- Cs4RaCl6 in R-3c: r2SCAN+rVV10 mean Bader effective charge QB of Cs 0.86 e, mean Bader effective charge QB of Ra 1.59 e, mean Bader effective charge QB of Cl -0.84 e
- tetragonal O10 Pa1 Th4 in I4/m: r2SCAN shifted to the HSE06 gap refractive index in the long-wavelength limit 2.11, clamped-ion dielectric permittivity ε(∞) 4.44, index of refraction at 589 nm 2.28, double refraction at long wavelengths 0.078, Δn at 589 nm 0.298, threshold energy for direct absorption of 1 per micrometer 2.26 eV
- Tl2NpI2Cl4 in C2/m: r2SCAN+rVV10 electron mass 4° off the a-axis 6.5 m_e, me* along b 11 m_e, me* (4° from c*) 16 m_e
- hexagonal Ir2 S6 Ta9 in P-62m: r2SCAN 450 nm reflectance 46 %, 550 nm reflectance 49 %, 633 nm reflectance 52 %, 650 nm reflectance 52 %